According to hybrid DFT (HSE06), a single F adatom on a free-standing 2H WSe$_2$ monolayer with 2% in-plane biaxial compression (remark: a charge is only barely stable) has a most stable charge with Fermi level in mid gap of -1 e, a highest stable charge of 1 e and a lowest stable charge of -1 e.
At the dielectric-dependent range-separated hybrid r2SCAN level, O on B's site beside O on N's site in free-standing monolayer h-BN shows a most stable charge with Fermi level in mid gap of 0.00 e, a highest stable charge of 1 e and a lowest stable charge of -1 e.
At the r2SCAN+rVV10 level, Al_ad on free-standing puckered single-layer GeS shows a most stable charge with Fermi level in mid gap of 1 e.
At the hybrid DFT (HSE06) level, an adatom of Ge on free-standing monolayer 2H-MoTe2 (remark: a charge is only barely stable) shows a most stable charge with Fermi level in mid gap of 0.00 e, a highest stable charge of 2 e and a lowest stable charge of -1 e.
At the r2SCAN+rVV10 level, manganese ad-atom on a single freestanding sheet of 2H-phase WS$_2$ shows a most stable charge with Fermi level in mid gap of 1 e.
According to dielectric-dependent range-separated hybrid r2SCAN, silicon ad-atom on a free-standing InSe sheet one layer thick (remark: a further charge may be stable) has a most stable charge with Fermi level in mid gap of 1 e, a highest stable charge of 2 e and a lowest stable charge of -1 e.
According to dielectric-dependent range-separated hybrid r2SCAN, S-site Si in free-standing 1T-ZrS$_2$ single layer (remark: a further charge may be stable; a charge is only barely stable) has a most stable charge with Fermi level in mid gap of 2 e, a highest stable charge of 2 e and a lowest stable charge of -2 e.
At the r2SCAN+rVV10 level, interstitial Re inside the layer in free-standing monolayer 2H-MoS2 shows a most stable charge with Fermi level in mid gap of 0.00 e.
At the dielectric-dependent range-separated hybrid r2SCAN level, Si on S's site in free-standing monolayer 1T-PtS2 shows a most stable charge with Fermi level in mid gap of 0.00 e, a highest stable charge of 1 e and a lowest stable charge of -1 e.